Task: estimate the HSE06 on r²SCAN geometries result for an O atom (bonded to 2 Ga and 3 Zn; to 2 Ga and 2 Zn without the defect; 3.16 Å from the defect) at an O vacancy holding one H (charge -1; as H on metal; the missing O was bonded to 1 In and 3 Zn; nearest metals In at 1.4 Å, Zn at 2.2 Å, Zn at 2.4 Å, Zn at 3.0 Å and In at 3.2 Å) in amorphous InGaZnO₄ (remark: such values missed their lab check; a learned potential made the glass; metals trap two of the electrons, and in HSE06 such forms are almost never as stable as charge +1; includes a lasting rearrangement of the glass).
Answer: ¹⁷O C_Q -2.19 MHz